Task: estimate the DFT (r2SCAN) result for TaFeRuIr (Pmmm).
Answer: field gradient Vzz (Ir) 17.5 ×10²¹ V/m² and field gradient's asymmetry (Ir) 0.19

Q: What does DFT (r2SCAN) give for La$_{2}$IrGa$_{12}$ (P4/nbm)?
A: The field gradient Vzz (Ir) is 2.14 ×10²¹ V/m² and the field gradient's asymmetry (Ir) is 0.00.

Q: What does r2SCAN+rVV10 give for RbSrHgCl5 (C2/c)?
A: The field gradient Vzz (Hg) is -10.2 ×10²¹ V/m², the field gradient's asymmetry (Hg) is 0.95, the quadrupole coupling size (Hg) is 95.3 MHz and the highest NQR line (Hg) is 54.3 MHz.

Q: What does r2SCAN+rVV10 give for Ba2AuAt (R-3m)?
A: The field gradient Vzz (Au) is -1.19 ×10²¹ V/m² and the field gradient's asymmetry (Au) is 0.00.

Task: estimate the DFT (r2SCAN) result for Mo$_{4}$Rh$_{3}$Ir$_{2}$ (C2/m).
Answer: field gradient Vzz (Ir) 2.72 ×10²¹ V/m², field gradient's asymmetry (Ir) 0.71, quadrupole coupling size (Ir) 53.6 MHz and highest NQR line (Ir) 28.9 MHz

Q: What does DFT (r2SCAN) give for Ba$_{3}$OsO$_{6}$ (P$\bar{1}$)?
A: The field gradient Vzz (Os) is -17.3 ×10²¹ V/m², the field gradient's asymmetry (Os) is 0.08, the quadrupole coupling size (Os) is 359 MHz and the highest NQR line (Os) is 180 MHz.

Task: estimate the DFT (r2SCAN) result for Pd2PtAgB (P4/mmm).
Answer: field gradient Vzz (Pd) 1.55 ×10²¹ V/m², field gradient's asymmetry (Pd) 0.20, quadrupole coupling size (Pd) 24.7 MHz, highest NQR line (Pd) 7.37 MHz, field gradient Vzz (Pt) -14.2 ×10²¹ V/m² and field gradient's asymmetry (Pt) 0.00

Task: estimate the DFT (r2SCAN) result for MgAu$_{2}$Sb (P4/mmm).
Answer: field gradient Vzz (Au) -21.8 ×10²¹ V/m² and field gradient's asymmetry (Au) 0.02

Task: estimate the DFT (r2SCAN) result for Hf$_{2}$AuIn (P4/mmm).
Answer: field gradient Vzz (Au) -22.5 ×10²¹ V/m² and field gradient's asymmetry (Au) 0.00

Task: estimate the DFT (r2SCAN) result for WRh$_{5}$Pt$_{2}$ (I4/mmm).
Answer: field gradient Vzz (Pt) 4.96 ×10²¹ V/m² and field gradient's asymmetry (Pt) 0.00

Q: What does DFT (r2SCAN) give for La$_{3}$Ir$_{2}$Ga$_{3}$ (Cmcm)?
A: The field gradient Vzz (Ir) is 18.1 ×10²¹ V/m², the field gradient's asymmetry (Ir) is 0.93, the quadrupole coupling size (Ir) is 357 MHz and the highest NQR line (Ir) is 202 MHz.

Task: estimate the r2SCAN+rVV10 result for C$_{13}$H$_{21}$Cl$_{2}$Ir (P$\bar{1}$).
Answer: field gradient Vzz (Ir) 23.5 ×10²¹ V/m², field gradient's asymmetry (Ir) 0.85, quadrupole coupling size (Ir) 464 MHz and highest NQR line (Ir) 258 MHz

Task: estimate the r2SCAN+rVV10 result for Ba2IrSi (R3m).
Answer: field gradient Vzz (Ir) 24.5 ×10²¹ V/m², field gradient's asymmetry (Ir) 0.00, quadrupole coupling size (Ir) 484 MHz and highest NQR line (Ir) 242 MHz

Q: What does DFT (r2SCAN) give for VMnCoIr (Pmmm)?
A: The field gradient Vzz (Ir) is 10.9 ×10²¹ V/m², the field gradient's asymmetry (Ir) is 0.76, the quadrupole coupling size (Ir) is 215 MHz and the highest NQR line (Ir) is 118 MHz.

Task: estimate the DFT (r2SCAN) result for Ba$_{3}$Au$_{2}$ (P$\bar{3}$m1).
Answer: field gradient Vzz (Au) -0.97 ×10²¹ V/m², field gradient's asymmetry (Au) 0.00, quadrupole coupling size (Au) 12.9 MHz and highest NQR line (Au) 6.43 MHz

Task: estimate the DFT (r2SCAN) result for Ce$_{3}$Ni$_{2}$Si$_{8}$ (Cmmm).
Answer: field gradient Vzz (Ni) -1.05 ×10²¹ V/m², field gradient's asymmetry (Ni) 0.15, quadrupole coupling size (Ni) 4.10 MHz and highest NQR line (Ni) 2.06 MHz